Formula & Symmetry & Method & Mean electron mass [electron masses] \\
\hline
WMoSe$_{4}$ & P$\bar{6}$m2 & r2SCAN+rVV10 & 0.60 \\